Calculated properties

With ωB97M-V/C-PCM//B3LYP-D4, we obtain for the aqueous cleavage of the Ti-O bond of Ti(OH)2F-OTi(OH)3 (a cluster model of TiO2) by HCl (3 further explicit waters, etchant at 1 mol/L, its parts already together, an alternative to the lowest path found, a path on which the metal first binds the new group) (remark: this method missed its lab check; the metal has fewer neighbors than in many solids, so may react far more easily than its film; the metal may hold too few waters; ωB97M-V's barriers on metals are below measured ones; forms with a further bridge, which can be much lower, were left out) a Gibbs free energy barrier at 25 °C (largest rise from the reactants or any preceding minimum) of 50.8 kJ mol⁻¹.